At the PBEsol level, Sn at the Σ5 (210)[001] symmetric tilt grain boundary in fcc Rh (one solute atom per 0.81 nm²) (remark: only its sign in r2SCAN was checked against measurements) shows a Rice-Wang change in work of separation per solute atom, solute at its most stable site on either fracture surface (negative if embrittling) of -1.35 eV.
According to r²SCAN, In solute at the Σ11 (332)/[1-10] symmetrical tilt grain boundary of bcc Mo (one solute atom per 0.93 nm²) (remark: only its sign was checked against measurements) has a Rice-Wang change in work of separation per solute atom, solute at its most stable site on either fracture surface (negative if embrittling) of -1.68 eV and a ΔW_sep per unit area with the solute on its preferred fracture surface, at the most stable site of -0.29 J/m2.
According to r²SCAN, Ag impurity at the (10-12) symmetric tilt boundary with [1-210] tilt axis in hexagonal close-packed Ru (one solute atom per 0.69 nm²) (remark: only its sign was checked against measurements) has a Rice-Wang change in work of separation per solute atom, solute at its most stable site on either fracture surface (negative if embrittling) of -1.87 eV and a ΔW_sep per unit area with the solute on its preferred fracture surface, at the most stable site of -0.44 J/m2.
According to r²SCAN, Ni at the Σ9 (221)[1-10] symmetric tilt grain boundary in fcc Ag (one solute atom per 0.76 nm²) (remark: only its sign was checked against measurements) has a ΔW_sep per solute atom (Rice-Wang), as-cleaved solute site, negative for embrittlement of 0.37 eV and a solute-induced change in work of separation, without solute migration to a more stable surface site of 0.08 J/m2.